First-principles data

When Cu₂HgGeSSe₃ [Cm] is calculated with DFT (PBEsol), the V/N is 21.9 Å³/atom.
When ordered In₀.₂Ga₀.₈P₀.₄As₀.₆ [I4̄m2] is calculated with PET-OMat-S (machine-learned potential), the elastic constant C44 is 47.23 GPa, the ν_H is 0.252, the Vickers hardness (empirical model) is 5.591 GPa, the polycrystalline P-wave velocity is 4.838 km/s, the polycrystalline shear wave velocity is 2.787 km/s and the θ_D from elastic constants is 320.8 K.
When the (112̄0) surface of CuAlSe₂ [R3m] (film thickness 5.9 Å) is calculated with DFT (PBEsol), the specific surface energy is 0.37 J/m2.
We ran rVV10 on In substituting for Hg in HgAt₂ [P4₂/nmc] (site fraction 1/8) and found that its ΔE_sub is -0.26 eV.
When the (110) surface of PdNi2Zn3 [P4/mmm] (5.9 Å film) is calculated with SevenNet-l3i5 (machine-learned potential), the specific surface energy is 1.34 J/m2.
When a two-dimensional structure of SnZnTe₂ is calculated with r2SCAN meta-GGA (remark: doubtful), the electron affinity (EA) is 4.68 eV.
We ran BEEF-vdW on the (100) surface of U₂Rh₂In [P4/mbm] (film thickness 3.8 Å) and found that its density of states within about 0.2 eV of the Fermi energy is 1.827 states/eV per atom, its degree of spin polarisation around E_F is 66.06 % and its largest atomic spin magnetic moment is 2.299 μB.
When the (100) surface of Sr2Cu2CoO2S2 [I4/mmm] (7.6 Å film) is calculated with r2SCAN meta-GGA, the net spin moment is 0.32 μB/atom.